## CuNbS2 (space group Pnma)
DFT-r2SCAN results
E_f: -0.94 eV/atom